{"formula": "In₅P₂Bi₂Sb", "sg": "#5", "xc": "MACE-MPA-0 (machine-learned potential)", "remark": "without LO-TO splitting", "highest zone-center phonon frequency [cm⁻¹]": 283}
{"formula": "Mg₂HgZn₂Se₅", "sg": "#160", "xc": "SevenNet-l3i5 (machine-learned potential)", "remark": "without LO-TO splitting", "highest zone-center phonon frequency [cm⁻¹]": 298}